Simulation summary

We ran PBEsol on HSE06 geometries on a complex of Sc incorporated on the Al sublattice and Ca incorporated on the Al sublattice in wurtzite aluminium nitride [P6_3mc] (charge +1, spin 1, about Cs symmetry, nucleus: N with 4 Al at 1.86 to 1.91 Å, 2.79 Å from the atom with the most spin, mean of 2 alike) and found that its isotropic part of the nitrogen-14 hyperfine tensor is 1.06 MHz, its ¹⁴N anisotropic hyperfine constant b (A∥ = a + 2b) is 2.02 MHz, its ¹⁴N nuclear quadrupole coupling constant is -0.13 MHz and its net spin within the atom's Voronoi cell is 0.076 electrons.
When Ag incorporated on the Si sublattice in β-trisilicon tetranitride [P6_3/m] (charge -1, spin 1, about Cs symmetry, nucleus: N with 2 Si at 1.64 to 1.66 Å and 1 Ag at 2.02 Å, 2.02 Å from the atom with the most spin, mean of 2 alike) is calculated with DD-PBE0 on HSE06 geometries, the isotropic part of the nitrogen-14 hyperfine tensor is 6.28 MHz, the ¹⁴N anisotropic hyperfine constant b (A∥ = a + 2b) is 2.74 MHz, the ¹⁴N nuclear quadrupole coupling constant is -1.63 MHz and the net spin within the atom's Voronoi cell is 0.169 electrons.